First-principles data

CePtAl (space group Pnma) by r2SCAN → states at Fermi level with spin-orbit coupling 1.09 per eV per atom